Calculated properties

With PBEsol on HSE06 geometries, we obtain for C on N's site next to Li on Al's site in wurtzite AlN (P63mc) (charge 0, spin 1/2, about Cs symmetry) (remark: this charge is never the stable one) a net spin on all the Al atoms of 0.16 electrons, a net spin on all the C atoms of 0.52 electrons, a net spin on all the Li atoms of 0.00 electrons and a net spin on all the N atoms of 0.32 electrons. Calculations on a defect pair of a nitrogen-for-oxygen substitution and a magnesium-for-aluminum substitution in alpha-Al2O3 (charge +3, spin 1/2, about C1 symmetry) with r2SCAN on HSE06 geometries yield a net spin on all the Al atoms of 0.03 electrons, a net spin on all the Mg atoms of 0.01 electrons, a net spin on all the N atoms of 0.64 electrons and a net spin on all the O atoms of 0.33 electrons.